Computed values

* Ba4SSe3 (R-3m), (11-20) surface, 11.5 Å film: HSE06 electron affinity 1.86 eV
* AtBaBiSr (R3m), (11-20) surface plane, 5.0 Å thick film: rMS-RPBEl electron affinity 2.09 eV
* K2NaO4Sb (I-4), (100) surface plane, 12.2 Å thick film: PBEsol electron affinity 3.47 eV
* La2O6U (P-3m1), (11-20) surface plane, 7.8 Å thick film: PBEsol electron affinity 2.97 eV
* RbPbTlBr6 (P312), (11-20) surface, 11.3 Å film: PBEsol+D3(BJ) electron affinity 4.99 eV
* CaCl6CsSb (P312), (11-20) surface plane, 3.5 Å thick film: BLYP electron affinity 3.87 eV
* LiLuTe2 (P-3m1), (11-20) surface, 4.2 Å film: TASK electron affinity 3.11 eV
* AsBi2S2 (C2/m), (010) surface plane, 4.0 Å thick film: r²SCAN electron affinity 3.82 eV
* KN3 (R-3m), (11-20) surface, 6.2 Å film: SCAN+rVV10 electron affinity 0.67 eV
* N6Sr (Fddd), (010) surface plane, 14.4 Å thick film: PBEsol electron affinity 2.30 eV
* BaFeH8Mg2 (P-3m1), (10-10) surface plane, 7.8 Å thick film: MS2 electron affinity 1.78 eV
* AgInMgSe3 (Cm), (010) surface plane, 4.2 Å thick film: TASK electron affinity 3.00 eV
* Ag2HgI2S (Cmc21), (100) surface plane, 6.8 Å thick film: HSE06 electron affinity 3.94 eV
* Hf2NiSi2 (P4/mbm), (100) surface, 6.1 Å film: mBEEF electron affinity 3.95 eV
* rutile VO2 (P42/mnm), (101) surface, 4.8 Å film: HSE06 (remark: doubtful: the cells may be in different spin or electronic states, so their differences needn't come from the stated change) electron affinity 4.84 eV
* Ga5P3Sb2 (Imm2), (010) surface plane, 10.1 Å thick film: MS-B86bl electron affinity 3.98 eV
* aluminum niobate (C2/c), (010) surface plane, 5.0 Å thick film: PBEsol electron affinity 3.54 eV
* SrO2 (Immm), (001) surface, 9.7 Å film: HISS electron affinity 0.64 eV
* Hg2MgTe3 (Cc), (010) surface plane, 13.7 Å thick film: MS-B86bl electron affinity 4.07 eV
* calcium pyroniobate (C2/m), (110) surface plane, 10.9 Å thick film: sX-LDA electron affinity 2.54 eV
* HfS3Se3Zr2 (R3), isolated sheet, 3 ML: rVV10 (remark: doubtful) electron affinity 5.31 eV
* La2MgO6Si (I4/m), (100) surface plane, 5.4 Å thick film: PBEsol electron affinity 2.09 eV
* PdPtSe2Te2 (Pc), (010) surface plane, 6.5 Å thick film: HSE06 electron affinity 4.69 eV
* Cu2MoSe4, W_Mo in a sheet, 1 out of 4: r²SCAN electron affinity 4.31 eV
* Hf2S5SeSn, Zr_Hf (next to 6 S) in a sheet, 1 out of 6: HSEsol electron affinity 5.35 eV
* indium phosphate (I-4), (100) surface plane, 7.8 Å thick film: PBEsol electron affinity 4.93 eV
* Pb3SSe3Sn (Cm), (010) surface plane, 6.4 Å thick film: HSE06 electron affinity 3.71 eV
* Sn2HfSiO6 (R3), sheet, 4 layers: r²SCAN+rVV10 (remark: doubtful) electron affinity 2.47 eV
* YScN2 (I41/amd), (110) surface, 16.6 Å film: AM05 electron affinity 2.32 eV
* HfSe6Sn2 (R-3), isolated sheet, 2 ML: LDA electron affinity 6.03 eV
* GaPRb (C2/m), (010) surface plane, 9.9 Å thick film: r²SCAN electron affinity 1.72 eV
* Ag2ClBr (Fmm2), (100) surface, 11.2 Å film: PBEsol electron affinity 4.54 eV